w-aluminum nitride, C_{N}-v_{N} complex, charge +1, spin 1/2, about Cs symmetry, nucleus: Al with 4 N at 1.89 Å, 3.13 Å from the atom with the most spin | DD-PBE0 on HSE06 geometries | aluminum-27 nuclear quadrupole coupling eQV_zz/h -0.90 MHz | N↑ − N↓ in the atom's Voronoi cell 0.005 electrons
N vacancy near the interface of pseudomorphic Al0.25Ga0.75N on GaN(0001), 3.5 Å deep in Al0.25Ga0.75N, from interface 1 (Ga-polar (0001) GaN against Al0.25Ga0.75N), coordinated by 1 Al and 3 Ga | HSE06 hybrid DFT (remark: one site in one model) | net spin moment, q = +1 0.00 μB | minimum Ga–Ga distance across the vacancy (q = +1) 3.17 Å
surface reaction CH2CCH2(ads) + O(ads) → CH2CCH(ads) + OH(ads) on Mo(321) | r²SCAN+rVV10//rev-vdW-DF2 (remark: the same calculation in rev-vdW-DF2 missed its lab check) | activation barrier from reactants adsorbed at infinite separation 1.19 eV
gas-phase dissociation Mo(C2Me2)(CO)4 → Mo(CO)4 + MeC≡CMe, C2Me2: 2-butyne | ωB97M-V//ωB97X-D3(BJ) (remark: not checked against measurements) | 0 K bond dissociation energy 1.75 eV
L12 NbZn3 (Pm-3m, no. 221) | optB88-vdW//rev-vdW-DF2 (remark: not checked against measurements) | heat of formation at 298 K from harmonic phonons -0.162 eV/atom
Rh(111) with 1.0 F per nm² on its terrace, etch step *RhF2 + *F → RhF3(g) (the Rh is an adatom, and takes F from the terrace), 0.99 nm² cell | rev-vdW-DF2//r²SCAN+rVV10 (remark: not checked against measurements; a structure isn't fully relaxed; its electronic state is in doubt; r2SCAN+rVV10's magnetism here may be an artefact; the open-shell product is less sure) | reaction energy including product desorption 3.71 eV | energy of the desorbed gaseous product relative to its adsorbed state 3.23 eV | energy cost of releasing the gaseous product from its lowest adsorbed form found 3.66 eV
W on Ga's site near the interface of amorphous SiO2 on amorphous InGaZnO4 (model 2), z = 2.5 Å into amorphous InGaZnO4, with z = 0 at interface 1 | HSE06 hybrid DFT (remark: one site in one model; shallow levels aren't counted; includes a wider rearrangement of the stack) | equilibrium charge state over the entire bandgap of amorphous InGaZnO4 3 e
amorphous multicomponent oxide with In, Ga and Zn cations in a mole ratio of 1:3:6, Zn atom (bonded to 4 O; 1.97 Å from the defect) at an O vacancy (charge +2; the missing O was bonded to 2 Ga and 1 Zn; nearest metals Ga at 1.8 Å, Zn at 2.0 Å, Ga at 2.7 Å, Zn at 3.0 Å and Zn at 3.5 Å) | r2SCAN meta-GGA (remark: such values missed their lab check; a learned potential made the glass; includes a lasting rearrangement of the glass) | nuclear quadrupole coupling constant C_Q of ⁶⁷Zn 37.0 MHz | asymmetry parameter of the nuclear quadrupole interaction 0.67
Ca3Au (Pnma, no. 62), r2SCAN-relaxed structure, c < a < b | r²SCAN + spin-orbit coupling | (ρ₀λ)_a, constant mean free path 29.7 ×10⁻¹⁶ Ω m² | ρλ along the b axis at constant λ 23.5 ×10⁻¹⁶ Ω m² | ρ₀λ product along c (constant mean free path approximation) 26.8 ×10⁻¹⁶ Ω m² | resistivity × mean free path (constant MFP, based on direction-averaged conductivity) 26.4 ×10⁻¹⁶ Ω m²
lanthanum-doped wurtzite AlN (8.33% of cation sites), fully relaxed Al44La4N48 supercell, one special quasi-random structure | r²SCAN+rVV10 (remark: this method missed its lab check) | high-frequency relative permittivity ε∞ perpendicular to c 4.67 | εzz^∞ (z ∥ c) 4.82
amorphous multicomponent oxide with In, Ga and Zn cations in a mole ratio of 4:1:1, Ga atom (bonded to 4 O; 3.80 Å from the defect) at an O vacancy (charge 0; the missing O was bonded to 3 In and 1 Zn; nearest metals In at 1.7 Å, In at 2.1 Å, Zn at 2.3 Å, In at 2.4 Å and Zn at 3.3 Å) | r2SCAN meta-GGA (remark: not checked against measurements; a learned potential made the glass; it may ionize in a larger cell; with the core hole its sign may differ) | Ga 1s XPS binding energy shift (initial-state approximation) referenced to the mean of all Ga sites in the defect-free film 0.24 eV | defect-induced initial-state shift in the Ga 1s binding energy of the same atom 0.02 eV
gaseous SiHFBrI, name: bromofluoroiodosilane | B2GP-PLYP-D3(BJ)//ωB97X-D3(BJ) (remark: not checked against measurements) | adiabatic electron affinity Eea 0.90 eV | VDE of the anion 2.57 eV
orthorhombic antipolar Hf0.5Zr0.5O2 (space group No. 61, Pbca) containing calcium on 6.25% of its cation sites and charge-balancing oxygen vacancies on 3.12% of its O sites, fully relaxed Hf15Zr15Ca2O62 supercell, one special quasi-random structure | HSE06 on r²SCAN+rVV10 geometries (remark: not checked against measurements) | ΔE vs. Pca2_1 -11.9 meV per formula unit
Ru(0001)-(2×2) with 0.25 ML of O in hcp sites, surface Ru atom (bonded to H and 9 Ru; 1.2 Å below the adsorbate-free surface's top heavy atom; one of 2 alike) beside reacted AsH3 (split into As (on Ru) and 3 × H (on Ru)), adsorption density 0.99 nm⁻² | r²SCAN ΔSCF on r²SCAN+rVV10 geometries (remark: its lab check passed, but had no case like this; other products may be lower) | BE(Ru 3d5/2) relative to the Fermi edge with single-line experimental calibration 279.53 eV | Ru 3d5/2 CLS relative to the substrate component -0.47 eV | initial-state component of the Ru 3d5/2 binding energy shift with respect to the substrate line -0.39 eV | final-state contribution to the Ru 3d5/2 core-level shift relative to the substrate peak -0.08 eV
bulk Co crystal (P63/mmc), etch reaction Co(s) + 2 HCl(g) + 2 PMe3(g) → CoCl2(PMe3)2(g) + H2(g) | RPBE//r²SCAN+rVV10 (remark: only r2SCAN+rVV10 has a lab check's verdict; another spin state is close in energy) | overall reaction energy per atom removed -1.21 eV
4H-silicon carbide, Mn_{i} center | HSE06 hybrid DFT (remark: a lower state may be missing; less sure for a partly filled d or f shell; a charge may not be stable; the host's gap may be too narrow; this method missed its lab check) | transition level ε(0/+1) measured from the VBM 2.56 eV | transition level ε(0/+1) measured down from the CBM 0.58 eV | transition level ε(-1/0) measured from the VBM 2.74 eV | transition level ε(-1/0) measured down from the CBM 0.40 eV
an O vacancy in amorphous In-Ga-Zn oxide (In:Ga:Zn = 5:1:6), 162-atom sample no. 2, Fermi level at the conduction band minimum, against ½O2 | HISS (remark: a learned potential made the glass; not checked against measurements; corrected for the glass's own relaxation) | ΔEf(min) + ΔEm(long-range) for charge state +2 4.06 eV
reaction HN(CH3)2* → N(CH3)2* + H* on Si-terminated tetragonal MoSi2(112) precovered with 2.4 N(CH3)2 per nm², cell cross-section 1.24 nm^2 | optB88-vdW//rev-vdW-DF2 (remark: the same calculation in rev-vdW-DF2 missed its lab check on clean surfaces' barriers) | reaction barrier measured from the adsorbed reactant 1.09 eV | Ea,rev (from separately adsorbed products) 1.36 eV | transition-state destabilisation relative to the clean surface, both energies referenced to the gas (positive = less stable) 0.16 eV
Os2B3 (P63/mmc, no. 194), r2SCAN-relaxed structure | LAK + Boltzmann transport with a constant relaxation time (remark: the same calculation in r2SCAN missed its lab check on Hall coefficients for a constant mean free path) | weak-field ordinary Hall coefficient at 295 K with the magnetic field along the a axis 4.28 ×10⁻¹⁰ m³/C | ordinary Hall resistivity per unit field ρH/B at 295 K for weak B along c (negative for electron-like conduction) -0.906 ×10⁻¹⁰ m³/C | direction-averaged ordinary low-field Hall coefficient RH at 295 K (negative for electrons) 2.55 ×10⁻¹⁰ m³/C
an isolated pair of neutral Zr and Ba atoms, lowest electronic state found, head-on collision, by centre-of-mass energy | scalar-relativistic CCSD(T) (remark: not checked against measurements; less sure, as one determinant describes the pair poorly) | minimum internuclear distance at a collision energy of 1 eV 2.265 Å
slab model of the orthorhombic Pca21 HfO2 (010) surface (free-standing, 7 cation layers), polar c axis, bare surfaces | r²SCAN+rVV10 (remark: not checked against measurements) | polar displacement at the film center normalized to the bulk value (along the bulk polar direction) 108 % | magnitude of the cation off-centring relative to the anions, parallel to the surface, at the centre of the film 0.309 Å | magnitude of the out-of-plane cation off-centering relative to the anions at the slab center 0.002 Å
monoclinic (P21/c) Hf0.5Zr0.5O2 with Sr on 3.12% of the cation sites and compensating vacancies on 1.56% of the O sites, clamped to the polar phase's (001) plane at -1% biaxial strain, in its own lowest orientation, one quasi-random Zr16Hf15SrO63 cell | r²SCAN+rVV10 | effective CN of Sr 5.6 | average first-shell bond length of Sr 2.391 Å | effective CN of Hf 6.6 | average first-shell bond length of Hf 2.114 Å | effective CN of Zr 6.6 | average first-shell bond length of Zr 2.129 Å
densified glassy SiO2, one CH4 molecule, at the bottleneck of one simulation cell, within a ring of 9 Si and 9 O, centered 2.17 Å from the nearest atom of the unperturbed glass, shortest contact H···O 2.05 Å | r²SCAN+rVV10 (remark: not checked against measurements; the glass is a bond-switching model) | activation energy for permeation, from the gas phase to the top of the easiest path through the glass 2.59 eV | energy barrier for diffusion along the easiest path through the glass (highest point minus lowest-energy site) 2.47 eV | ΔZPE (permeation barrier) 0.20 eV
amorphous In-Ga-Zn oxide (In:Ga:Zn = 2:1:3), O atom (bonded to 1 In and 3 Zn; 3.59 Å from the defect) at an O vacancy (charge +2; the missing O was bonded to 1 In, 1 Ga and 2 Zn; nearest metals Zn at 2.1 Å, Zn at 2.2 Å, In at 2.4 Å, Ga at 2.5 Å and In at 3.0 Å) | LAK on r²SCAN geometries (remark: such values missed their lab check; a learned potential made the glass) | ¹⁷O quadrupole coupling constant (C_Q) -1.40 MHz
O vacancy in an Mo(110)-electrode stack of amorphous Al2O3 holding 6.2 more O per nm², within the amorphous Al2O3 layer, d = 8.2 Å from the electrode's outermost plane, interface 1, 3 Al neighbours, 8.9×10¹³ cm^-2 | LAK (remark: one site in one model; only metastable here) | q at EF of the electrode 0.00 e | Bader electrons gained by the electrode from the defect 0.00
amorphous In-Zn-O with In:Zn = 1:5, O atom (bonded to 4 Zn at 1.92 to 2.06 Å) (the higher in coupling of 2 such), defect-free quenched configuration #1 | r²SCAN with semicore states (remark: such values missed their lab check; a learned potential made the glass) | ¹⁷O quadrupole coupling constant (C_Q) 1.50 MHz
H-containing amorphous SiOCN (11 at.% H, simulated as Si40O40N18C10H14), reaction Si-C + H2 → Si-H + H-C of one molecule with one Si-C bond, at one 1.93 Å bond picked as typical, with the attacked Si bonded to 1 O, 1 N and 2 C, and the leaving C to 4 Si at angles of 102°, 107° and 113° to the bond | r²SCAN+rVV10 (remark: not checked against measurements; the glass is a bond-switching model) | insertion energy of the intact molecule from the gas phase to a site beside the bond in the empty glass 1.80 eV
wurtzite AlN with Ca on 8.33% of the cation sites and Zr on 8.33% of the cation sites, (0001) film at -3% biaxial strain, one quasi-random Al40Ca4Zr4N48 cell, single domain | r2SCAN meta-GGA (remark: not checked against measurements) | elastic constant C11 363 GPa | elastic constant C12 167 GPa | elastic constant C13 122 GPa | elastic constant C33 360 GPa | elastic constant C44 82 GPa
slab model of the orthorhombic Pca21 Hf0.5Zr0.5O2 (011) surface (free-standing, 8 cation layers), polar axis c, Hf and Zr in alternate planes, with 1 × (O replaced by NH) on each face per 37 Å² cell, faces named by its polarization as cut | r²SCAN+rVV10 (remark: not checked against measurements; the film left that phase as it relaxed, and what it became depends on the search) | effective coordination number (ECN) in cation layer 1, counting from the positively polarised face 5.6 | effective coordination number (ECN) in cation layer 2, counting from the positively polarised face 6.4 | effective coordination number (ECN) in cation layer 3, counting from the positively polarised face 6.3 | effective coordination number (ECN) in cation layer 4, counting from the positively polarised face 6.4 | effective coordination number (ECN) in cation layer 5, counting from the positively polarised face 6.4 | effective coordination number (ECN) in cation layer 6, counting from the positively polarised face 6.3
amorphous multicomponent oxide with In, Ga and Zn cations in a mole ratio of 5:1:3, O atom (neighbours Zn at 1.97 Å (which has 4 O), In at 2.13 Å (5 O), In at 2.22 Å (4 O), In at 2.35 Å (6 O); 2.66 Å from the defect) at an O vacancy (charge 0; the missing O was bonded to 3 In and 1 Ga; nearest metals In at 2.0 Å, In at 2.1 Å, In at 2.3 Å, Ga at 2.6 Å and In at 3.5 Å), 1 eV smearing, energy calibration from the experimental ZnO peak position | r²SCAN with a full core hole (remark: not checked against measurements; a learned potential made the glass; it may ionize in a larger cell) | O K-edge absorption intensity at the top of peak 1 of 2 (as a cross section) 0.90 Mb | O K-edge absorption cross section at the 2nd of 2 peaks 0.90 Mb
calcium- and titanium-codoped wurtzite AlN, with 16.7% and 16.7% of cation sites occupied, respectively, (0001) thin film under -2% biaxial strain, one quasirandom Al32Ca8Ti8N48 supercell | r²SCAN+rVV10 (remark: this method missed its lab check) | high-frequency relative permittivity ε∞ perpendicular to c 5.15 | εzz^∞ (z ∥ c) 5.35
CH3CH2CH2CH2 adsorbed on Si-terminated ZrSi2(021) (axes c < a < b) | optB88-vdW//rev-vdW-DF2 (remark: the same calculation in rev-vdW-DF2 missed its lab check) | energy of formation from CH4(g) and H2(g) 1.35 eV